Calculated properties

With ωB97X-D3(BJ), we obtain for gaseous Zn(OiPr)⁻ (singlet, anion of: isopropoxozinc) a distance between the zinc and oxygen atoms of 2.010 Å.
Calculations on the first transition state in the aqueous cleavage of the Zn-O bond of Zn(OH)(H2O)2-OZn(OH)(H2O)2 (a cluster model of an oxide of In, Ga, Zn or Sn, such as IGZO or ITO) by Cl⁻ (3 further explicit waters, etchant at 1 mol/L, a path on which the metal first binds the new group; at this point: Zn-Cl forms) with B3LYP-D4/C-PCM yield a Zn-O bond distance (bond to the leaving group) of 1.991 Å, an abs(ν_imag) of 46 1/cm, a length of the partially formed Zn-Cl bond of 3.030 Å and an attack angle relative to the bond to the leaving group of 81 deg.
Calculations on gaseous Zn(OSiH3)⁺ (singlet, cation of: (siloxo)zinc) with ωB97X-D3(BJ) (remark: the ion is at best metastable) yield a distance between the zinc and oxygen atoms of 1.730 Å.
With B3LYP-D4/C-PCM, we obtain for the second transition state in the aqueous cleavage of the Zn-O bond of Zn(OH)(H2O)2-OZn(OH)(H2O)2 (a cluster model of an oxide of In, Ga, Zn or Sn, such as IGZO or ITO) by HCl (3 further explicit waters, etchant at 1 mol/L, its parts already together, a path on which the metal first binds the new group; at this point: Zn-O forms and Zn-O breaks) a Zn-O bond distance (bond to the leaving group) of 2.570 Å, an abs(ν_imag) of 123 1/cm, a length of the partially formed Zn-O bond of 2.119 Å and an attack angle relative to the bond to the leaving group of 64 deg.
With ωB97X-D3(BJ), we obtain for gaseous Zn(OH)(iPr-amd)⁻ (doublet, anion of: (N,N'-diisopropylacetamidinato)(hydroxo)zinc) (remark: the ion is at best metastable) a distance between the zinc and oxygen atoms of 1.920 Å, a shortest center-to-ligand Zn-N distance of 2.139 Å, a longest Zn(center)–N(ligand) distance of 2.191 Å, a ∠N–Zn–N of 62 deg, a min ∠N-Zn-O of 106 deg and a maximum N–Zn–O valence angle of 115 deg.
Calculations on gaseous Zn(OMe)⁺ (singlet, cation of: methoxozinc) with ωB97X-D3(BJ) (remark: the ion is at best metastable) yield a distance between the zinc and oxygen atoms of 1.757 Å.
With B3LYP-D4/C-PCM, we obtain for the first transition state in the aqueous cleavage of the Zn-O bond of Zn(OH)(H2O)2-OGa(OH)2(H2O) (a cluster model of an oxide of In, Ga, Zn or Sn, such as IGZO or ITO) by HF with H3O⁺ (3 further explicit waters, etchant at 1 mol/L, its parts already together, a path on which the metal first binds the new group; at this point: Zn-F forms) a Zn-O bond distance (bond to the leaving group) of 1.974 Å, an abs(ν_imag) of 119 1/cm, a length of the partially formed Zn-F bond of 2.554 Å and an attack angle relative to the bond to the leaving group of 91 deg.
Calculations on the intermediate in the aqueous cleavage of the Zn-O bond of Zn(OH)(H2O)2-OZn(OH)(H2O)2 (a cluster model of an oxide of In, Ga, Zn or Sn, such as IGZO or ITO) by H2O2 (keeping its O-O bond) (3 further explicit waters, etchant at 1 mol/L, a path on which the metal first binds the new group; at this point: with the bond whole and a new group other than water on the metal) with B3LYP-D4/C-PCM yield a Zn-O bond distance (bond to the leaving group) of 2.018 Å.
With ωB97X-D3(BJ), we obtain for the transition state of the gas-phase ligand exchange Rh(acac)(cod) + Zn(C2H5)2 → Rh(C2H5)(cod) + Zn(C2H5)(acac) (singlet path; acac: acetylacetonate, cod: 1,5-cyclooctadiene) a r_Zn–O (forming bond) of 2.11 Å and a Zn–O Mayer bond order (forming bond) of 0.23.
Calculations on the intermediate in the aqueous cleavage of the Zn-O bond of Zn(OH)(H2O)2-OGa(OH)2(H2O) (a cluster model of an oxide of In, Ga, Zn or Sn, such as IGZO or ITO) by H3PO4 (3 further explicit waters, etchant at 1 mol/L, a path on which the metal first binds the new group; at this point: with the bond whole and a new group other than water on the metal) with B3LYP-D4/C-PCM yield a Zn-O bond distance (bond to the leaving group) of 2.064 Å.
Calculations on the first intermediate in the aqueous cleavage of the Zn-O bond of Zn(OH)(H2O)2-OSn(OH)3 (a cluster model of an oxide of In, Ga, Zn or Sn, such as IGZO or ITO) by HF with H3O⁺ (3 further explicit waters, etchant at 1 mol/L, its parts already together, a path on which the metal first binds the new group; at this point: with the bond whole and a new group other than water on the metal) with B3LYP-D4/C-PCM yield a Zn-O bond distance (bond to the leaving group) of 2.046 Å, a new-bond length d(Zn–F) of 2.004 Å and an angle between the newly bound group and the leaving group at the reaction center of 89 deg.
Calculations on the transition state in the aqueous cleavage of the Zn-O bond of Zn(OH)(H2O)2-OSn(OH)3 (a cluster model of an oxide of In, Ga, Zn or Sn, such as IGZO or ITO) by water (3 further explicit waters, in pure water, hydrolysis; at this point: Zn-O breaks) with B3LYP-D4/C-PCM yield a Zn-O bond distance (bond to the leaving group) of 2.853 Å and an abs(ν_imag) of 71 1/cm.
With B3LYP-D4/C-PCM, we obtain for the second transition state in the aqueous cleavage of the Zn-O bond of Zn(OH)(H2O)2-OZn(OH)(H2O)2 (a cluster model of an oxide of In, Ga, Zn or Sn, such as IGZO or ITO) by HBr (3 further explicit waters, etchant at 1 mol/L, its parts already together, a path on which the metal first binds the new group; at this point: Zn-O forms and Zn-O breaks) a Zn-O bond distance (bond to the leaving group) of 2.546 Å, an abs(ν_imag) of 111 1/cm, a length of the partially formed Zn-O bond of 2.105 Å and an attack angle relative to the bond to the leaving group of 64 deg.
With B3LYP-D4/C-PCM, we obtain for the first transition state in the aqueous cleavage of the Zn-O bond of Zn(OH)(H2O)2-OZn(OH)(H2O)2 (a cluster model of an oxide of In, Ga, Zn or Sn, such as IGZO or ITO) by HF (3 further explicit waters, etchant at 1 mol/L, a path on which the metal first binds the new group; at this point: Zn-F forms) a Zn-O bond distance (bond to the leaving group) of 1.944 Å, an abs(ν_imag) of 108 1/cm, a length of the partially formed Zn-F bond of 2.598 Å and an attack angle relative to the bond to the leaving group of 87 deg.
Calculations on the third transition state in the aqueous cleavage of the Zn-O bond of Zn(OH)(H2O)2-OSn(OH)3 (a cluster model of an oxide of In, Ga, Zn or Sn, such as IGZO or ITO) by oxalic acid (3 further explicit waters, etchant at 1 mol/L, a path on which the metal first binds the new group; at this point: Zn-O breaks) with B3LYP-D4/C-PCM yield a Zn-O bond distance (bond to the leaving group) of 2.705 Å and an abs(ν_imag) of 80 1/cm.
With B3LYP-D4/C-PCM, we obtain for the second transition state in the aqueous cleavage of the Zn-O bond of Zn(OH)(H2O)2-OZn(OH)(H2O)2 (a cluster model of an oxide of In, Ga, Zn or Sn, such as IGZO or ITO) by NH3 (3 further explicit waters, etchant at 1 mol/L, a path on which the metal first binds the new group; at this point: Zn-O breaks) a Zn-O bond distance (bond to the leaving group) of 2.622 Å and an abs(ν_imag) of 101 1/cm.
Calculations on gaseous Zn(OSiH3) (name: (siloxo)zinc) with ωB97X-D3(BJ) yield a distance between the zinc and oxygen atoms of 1.809 Å.
Calculations on the second intermediate in the aqueous cleavage of the Zn-O bond of Zn(OH)(H2O)2-OGa(OH)2(H2O) (a cluster model of an oxide of In, Ga, Zn or Sn, such as IGZO or ITO) by oxalic acid (3 further explicit waters, etchant at 1 mol/L, a path on which the metal first binds the new group; at this point: with the bond whole and a new group other than water on the metal) with B3LYP-D4/C-PCM yield a Zn-O bond distance (bond to the leaving group) of 2.050 Å.
Calculations on the transition state in the aqueous cleavage of the Zn-O bond of Zn(OH)(H2O)2-OSn(OH)3 (a cluster model of an oxide of In, Ga, Zn or Sn, such as IGZO or ITO) by acid hydrolysis with H3O⁺ (3 further explicit waters, etchant at 1 mol/L, hydrolysis; at this point: Zn-O breaks) with B3LYP-D4/C-PCM yield a Zn-O bond distance (bond to the leaving group) of 2.808 Å and an abs(ν_imag) of 83 1/cm.
Calculations on the transition state of the gas-phase ligand exchange Ir(acac)(CO)2 + Zn(C2H5)2 → Ir(C2H5)(CO)2 + Zn(C2H5)(acac) (singlet path; acac: acetylacetonate) with ωB97X-D3(BJ) yield a r_Zn–O (forming bond) of 3.30 Å and a Zn–O Mayer bond order (forming bond) of 0.00.
Calculations on the first transition state in the aqueous cleavage of the Zn-O bond of Zn(OH)(H2O)2-OZn(OH)(H2O)2 (a cluster model of an oxide of In, Ga, Zn or Sn, such as IGZO or ITO) by oxalic acid (3 further explicit waters, etchant at 1 mol/L, a path on which the metal first binds the new group; at this point: Zn-O forms) with B3LYP-D4/C-PCM yield a Zn-O bond distance (bond to the leaving group) of 1.929 Å, an abs(ν_imag) of 91 1/cm, a length of the partially formed Zn-O bond of 2.739 Å and an attack angle relative to the bond to the leaving group of 82 deg.
With ωB97X-D3(BJ), we obtain for the homogeneous gas-phase protolytic reaction between Zn(C₂H₅)₂ and HCOOH producing Zn(C₂H₅)(HCOO) and C₂H₆ a new Zn–O bond length in the first product of 2.06 Å, a Mayer bond order of the new Zn-O bond in the first product of 0.89, a Hirshfeld atomic charge of zinc in product 1 of 0.55 e, a r(H–C) for the bond formed in the second product of 1.10 Å and a MBO of the newly formed H–C bond in product 2 of 0.98.